DFT results

formula, symmetry, case, functional, result
N2 Ta1 Ti1, R-3m, -, MACE-MPA-0 (machine-learned potential), compression modulus 270 GPa
HfIr2, Fd-3m, on the lattice of HfCo2, optB88-vdW, calculated band gap 0.00 eV